DFT results

transition-state theory on rev-vdW-DF2//r2SCAN+rVV10 predicts that the reaction RuO4 → RuO3* + O* at a full inhibitor layer of butyltrihydroxysilane (bound by Si(nBu)(OH)3 → SiC4H11O3* + ½ H2; 5.1 per nm²) on pristine Ru(0001) (cell footprint 1.57 nm², gas pressure set to 10 Pa) (remark: not checked against measurements; from a constrained structure, not a true saddle; with estimated vibrations) has a lg of the reactive collision probability at the surface at 250 °C of 0.0.
transition-state theory on HSE06-D3(BJ)//r2SCAN+rVV10 gives the reaction O-H* + MoCl5 → O-MoCl4* + HCl on hydroxylated α-cristobalite SiO2(101) (4.9 single silanols/nm²) (cell footprint 1.63 nm², gas pressure set to 10 Pa) (remark: r2SCAN+rVV10 missed its lab check on sticking probabilities; a lower path may exist; a proton moves first, over the path's highest saddle) a lg of the reactive collision probability at the surface at 250 °C of -1.5.
transition-state theory on optB88-vdW//r2SCAN+rVV10 gives the reaction MoO2Cl2 → MoO2Cl* + Cl* at a full inhibitor layer of butanoic acid (bound by nPrCOOH → C4H7O2* + ½ H2; 5.6 per nm²) on clean TiN(100) surface (cell footprint 1.78 nm², gas pressure set to 10 Pa) (remark: not checked against measurements; from a constrained structure, not a true saddle; its electronic state is in doubt; with estimated vibrations) a lg of the reactive collision probability at the surface at 400 °C of -24.8.
transition-state theory on HSE06-D3(BJ)//r2SCAN+rVV10 gives the reaction MoCl5 → MoCl4* + Cl* at a full inhibitor layer of trimethoxy(propyl)silane (bound by Si(nPr)(OMe)3 + H* → SiC5H13O2* + CH4O; 2.5 per nm²) on amorphous HfO2 with 6.7 OH/nm² (cell footprint 1.19 nm², gas pressure set to 10 Pa) (remark: not checked against measurements; from a constrained structure, not a true saddle; one patch of a glass that a learned potential made; with estimated vibrations) a lg of the reactive collision probability at the surface at 400 °C of -9.9.
transition-state theory on r2SCAN+rVV10 predicts that the reaction [C8H17S]* + MoCl5 → Cl* + [C8H17S]MoCl4 at a full inhibitor layer of 1-octanethiol (bound by OctSH → C8H17S* + ½ H2; 6.1 per nm²) on bare W(110) (1.48 nm² cell, gas at 10 Pa) (remark: not checked against measurements; a higher saddle may lie on the way; from a constrained structure, not a true saddle; the top may be a constrained point on the way into the layer; with estimated vibrations) has a lg of the reactive collision probability at the surface at 400 °C of -17.5.
transition-state theory on r2SCAN+rVV10 predicts that the reaction [C2H5O]* + Mo(NtBu)2(NMe2)2 → NMe2* + [C2H5O]Mo(NtBu)2(NMe2) (Mo(NtBu)2(NMe2)2 = bis(tert-butylimido)bis(dimethylamido)molybdenum) at a full inhibitor layer of ethanol (bound by EtOH + OH* → C2H5O* + H2O; 5.4 per nm²), less one molecule per cell, on amorphous Al2O3 with 7.2 OH per nm² (1.11 nm² cell, gas at 10 Pa) (remark: not checked against measurements; from a constrained structure, not a true saddle; one patch of a glass that a learned potential made; the constraint may raise the top; the slab has a lower form; with estimated vibrations) has a lg of the reactive collision probability at the surface at 250 °C of -18.3.
transition-state theory on r2SCAN+rVV10 gives the reaction MoF6 → MoF4* + F* + F* at a full inhibitor layer of ethanol (bound by EtOH → C2H5O* + ½ H2; 5.9 per nm²) on pristine Mo(110) (cell footprint 1.54 nm², gas pressure set to 10 Pa) (remark: not checked against measurements; an upper limit; the inhibitors move aside, over an unknown barrier; with estimated vibrations) a lg of the reactive collision probability at the surface at 400 °C of 0.0.